DFT results

Task: estimate the revPBE result for NaAg2 (Fd-3m).
Answer: N(E) within ~0.2 eV of E_F 0.288 states/eV per atom

Q: What does LDA (VWN) give for ZrNbSi2 (Pmmm) (at 5 GPa)?
A: The N(E) within ~0.2 eV of E_F is 0.559 states/eV per atom.

Task: estimate the r²SCAN result for Ga4N3P (P3m1).
Answer: N(E) within ~0.2 eV of E_F 0.050 states/eV per atom

Task: estimate the LDA result for C2TaTi (R-3m).
Answer: N(E) within ~0.2 eV of E_F 0.296 states/eV per atom and average Fermi velocity 6.715 10⁵ m/s